Computed values

- Tl2PbZrS4 [C2/c]: r²SCAN+rVV10 D_calc 6.82 g/cc, energy above the lowest-energy combination of other phases -10 meV per atom, cohesive energy 4.31 eV/atom
- Bi4MgO9 (bismuth magnesium oxide) [P2/c]: r2SCAN D_calc 8.37 g/cc, energy above the lowest-energy combination of other phases 68 meV per atom, cohesive energy 3.90 eV/atom
- ScAlSe3 (scandium aluminum selenide) [C2/m]: r2SCAN D_calc 4.19 g/cc, energy above the lowest-energy combination of other phases 58 meV per atom, cohesive energy 4.49 eV/atom
- Mg3Co4GaSnGe3 [P4/nmm]: r2SCAN D_calc 6.26 g/cc, energy above the lowest-energy combination of other phases 33 meV per atom, cohesive energy 3.64 eV/atom, D(E_F) 0.39 per eV per atom
- MnFe3PTe2Cl2 [Pc]: r2SCAN D_calc 4.95 g/cc, energy above the lowest-energy combination of other phases 77 meV per atom, cohesive energy 3.70 eV/atom
- beta-MgMoO4 [C2/m]: r2SCAN D_calc 3.81 g/cc, energy above the lowest-energy combination of other phases -46 meV per atom, cohesive energy 5.61 eV/atom
- CoCr3Cl12 (cobalt chromium chloride) [P2]: r²SCAN+U+rVV10 D_calc 3.05 g/cc, energy above the lowest-energy combination of other phases 24 meV per atom
- NaBC [P-6m2]: r2SCAN D_calc 2.69 g/cc, energy above the lowest-energy combination of other phases 22 meV per atom, cohesive energy 5.07 eV/atom